TM predicts that Sr2Li4AsPH2 [#38] has a mean electron mass of 0.83 electron masses.
BEEF-vdW predicts that SnAl2Te [#122] has a mean electron mass of 0.07 electron masses.
DFT-r2SCAN gives LaY3Hf4O14 [R-3m] a mean electron mass of 0.67 electron masses.
DFT-HSE06 predicts that Ga2AlInAs2Sb2 [#8] has a mean electron mass of 0.07 electron masses.
HISS predicts that Mo2SSe2Te [#8] (remark: doubtful) has a mean electron mass of 0.53 electron masses.
MVS gives B2Al8P2Sb7As [Pm] a mean electron mass of 0.12 electron masses.
DFT-HSE06 predicts that GeC [#136] has a mean electron mass of 0.35 electron masses.
DFT-r2SCAN gives Ca2Ti2S3O3 [Fmm2] (remark: doubtful) a mean electron mass of 0.60 electron masses.